First-principles data

According to HSE06 on r2SCAN geometries, an In atom (bonded to 6 O at 2.12 to 2.41 Å) in a-InGaZnO4 at a low density of 4.75 g/cm³ (defect-free, melt-quenched sample 5) (remark: such values missed their lab check, which had only other elements; a learned potential made the glass) has a nuclear quadrupole interaction constant C_Q(¹¹⁵In) of 141 MHz.